Crystal; Space group; Functional; Remark; ΔEf [eV/atom]
Ta2MoW2CrN6; C2/m, monoclinic; DFT-r2SCAN; -; -0.61
Ta2RuNiSn2; I-42d, tetragonal; optB88-vdW; doubtful: it includes the strain energy of another functional's geometry; -0.16
ordered Cs0.2Rb0.8Br; I4/mmm, tetragonal; DFT-PBEsol; -; -1.86
HfSn3S4Se4; Cm, monoclinic; r²SCAN+D3(BJ); -; -0.78
B5PAs3Sb; R3m, rhombohedral; r²SCAN+D3(BJ)-ATM; doubtful: it includes the strain energy of another functional's geometry; -0.03
FeCoNi5Pt; Immm, orthorhombic; DFT-PBEsol; -; -0.05
Sr2CdO3; P-3m1, trigonal; DFT (LDA); doubtful: it includes the strain energy of another functional's geometry; -2.50
Ba4Sr2N3H3; C2/m, monoclinic; DFT-PBEsol; -; -0.65